Calculated properties

InCu₄Pd₇ (space group P1̄, No. 2)
functional: r2SCAN+SOC
remark: doubtful: it includes the strain energy of another functional's geometry
formation energy per atom: -0.2 eV per atom

AlV₂ (space group I4/mmm, No. 139), neutral Bᵢ defect, 27-atom cell, Al-rich growth conditions
functional: PET-OMat-S (machine-learned potential)
formation energy E_f: 0.9 eV

Ba2CaAu (space group R3m), Rb substituting for Ba (12-fold site), 12.5% Rb
functional: HISS
DOS within ~0.4 eV of EF: 0.916 states/eV per atom

AlIrLu (space group P6̄2m, No. 189), (101̄0) surface plane, thickness t = 6.0 Å
functional: r2SCAN
calculated bandgap energy: 0.0 eV

Ga₂La₃Ge₄ (space group C2/m, No. 12), (010) surface plane, thickness t = 8.5 Å
functional: HISS
calculated bandgap energy: 0.0 eV

GaZn₂Ca₃ (space group P4/mmm, No. 123), (110) surface plane, thickness t = 7.6 Å
functional: LDA
remark: doubtful
DOS within ~0.2 eV of EF: 0.757 states/eV per atom

PuO₂ (space group Fm3̄m, No. 225), N_O defect, sublattice concentration 1/16
functional: HSE06
net spin magnetic moment per cell: 31 μB

Cu2Al, (001) film, about 11 Å thick, with Ag for the outermost Al
functional: PBEsol
DOS within ~0.2 eV of EF: 0.323 states/eV per atom

Pd₉Ti₂Y (space group P4/mmm, No. 123), neutral Ti_Pd defect (site 2 of 4), 24 atoms per supercell, pure elements as reference
functional: SevenNet-0 (machine-learned potential)
formation energy E_f: 0.2 eV

Co₂Sb₃ (space group R3̄c, No. 167), (101̄1) surface plane, thickness t = 10.5 Å
functional: LDA
DOS within ~0.2 eV of EF: 0.903 states/eV per atom

Pt₁₄MoNb (space group P4/mmm, No. 123)
functional: r2SCAN+SOC
DOS within ~0.4 eV of EF: 0.873 states/eV per atom

Hf₁₄SrSi₉ (space group Cm, No. 8), closely spaced dopants
functional: SevenNet-l3i5 (machine-learned potential)
defect–defect interaction energy (negative if attractive): -0.400 eV

MnLiPO₅ (space group P1̄, No. 2), neutral Va_Mn defect (site 2 of 2), simulation box of 32 atoms
functional: GW (G₀W₀@r2SCAN)
remark: doubtful
calculated largest spacing between adjacent energy levels near the Fermi level: 1.364 eV
calculated HOMO-LUMO gap: 1.364 eV

CeS₂ (space group P4/nmm, No. 129), (100) surface plane, thickness t = 16.0 Å
functional: PBEsol
ionisation energy: 6.3 eV

Mo₃WZr₂ (space group R3̄m, No. 166)
functional: HSE06
DOS within ~0.4 eV of EF: 0.420 states/eV per atom

Mg₄Hg₂SSe₅ (space group Cm, No. 8)
functional: PET-OMAD-S (machine-learned potential)
formation energy per atom: -0.9 eV per atom

MoW₂Ta₃ (space group Cmmm, No. 65), neutral Va_W defect (site 3 of 3), 36 atoms per supercell, pure elements as reference
functional: PBEsol
formation energy E_f: 3.4 eV

WTi₄ (space group P2₁/m, No. 11)
functional: PBEsol
formation energy per atom: 0.0 eV per atom

Ga₇P₂Sb₅ (space group Cm, No. 8), Zn_Ga defect (site 1 of 7), sublattice concentration 1/21
functional: r2SCAN
calculated HOMO-LUMO gap: 0.000 eV

Pd5AgZn4 (space group P4/mmm)
functional: r2SCAN+rVV10
DOS within ~0.2 eV of EF: 0.227 states/eV per atom

Sc4Te3Se3 (space group C2)
functional: r2SCAN
mean atomic volume: 27 Å^3/atom

MnCrV₄ (space group P4/mmm, No. 123)
functional: PBEsol
C33: 383.7 GPa
C44: 32.98 GPa
Poisson's ratio (Voigt–Reuss–Hill average): 0.379
longitudinal sound speed in the polycrystalline material: 6.622 km s⁻¹
isotropic aggregate VS: 2.924 km s⁻¹
Debye temperature ΘD from the average sound velocity: 428.5 K

Nb₂Ba₃LiO₉ (space group P3̄m1, No. 164), neutral Va_Ba defect (site 1 of 2), simulation box of 45 atoms
functional: HSE06
DOS within ~0.4 eV of EF: 0.521 states/eV per atom

Nb4Rh4AsP3 (space group Pm)
functional: RPA@r2SCAN
mixing energy relative to NbRhP and NbRhAs in the Pnma structure: 8.983 meV atom⁻¹

Bi₂AgPd₉ (space group P4/mmm, No. 123), neutral Oᵢ defect, simulation box of 24 atoms
functional: BLYP
DOS within ~0.4 eV of EF: 0.658 states/eV per atom

BiSn₃Ni₁₂ (space group P4/mmm, No. 123)
functional: optB86b-vdW
formation energy per atom: -0.1 eV per atom

La3Pt4 (space group R-3), Pd substituting for Pt (site 2 of 3), 1 in 16
functional: r2SCAN
substitution energy: 0.5 eV

AuNiNb₆ (space group Pm3̄, No. 200)
functional: HISS
DOS within ~0.4 eV of EF: 0.935 states/eV per atom

InZn₆Cu₆ (space group C2/m, No. 12), neutral Va_Zn defect (site 3 of 3), 26 atoms per supercell, pure elements as reference
functional: PBEsol
remark: doubtful
formation energy E_f: 1.1 eV

Al₂Se₃ (space group Imm2, No. 44), (110) surface plane, thickness t = 14.5 Å
functional: HSE06
ionisation energy: 6.9 eV

Ru₅CrSi₄ (space group P4/mmm, No. 123), neutral Va_Ru defect (site 3 of 3), 40 atoms per supercell, pure elements as reference
functional: PBEsol
remark: not the ground state; doubtful: the cells may differ in a second way, such as a distortion that only some of them made, so their differences needn't come from the stated change
formation energy E_f: 2.1 eV

GaZn₄Ba₅ (space group P4/mmm, No. 123), (110) surface plane, thickness t = 11.3 Å
functional: HISS
work function: 2.5 eV